formula & system & theory & remark & instantaneous restoring force experienced by Si at time 43.38 fs [eV/Å] & instantaneous restoring force experienced by Si at time 55.38 fs [eV/Å] & instantaneous restoring force experienced by Si at time 71.88 fs [eV/Å] & instantaneous restoring force experienced by Si at time 88.38 fs [eV/Å] \\
\hline
amorphous SiO2 surface with a free OH density of 1.4 nm⁻² & recoil ejection of Si from the surface, Si atom 1.27 Å below the topmost atom, with 4 Si-O bonds to the surface, 23.43 eV recoil along the outward surface normal, 1.45 nm² cell, 0 K, single trajectory & r2SCAN molecular dynamics & a learned potential made the glass & 2.55 & 1.50 & 0.64 & 0.27 \\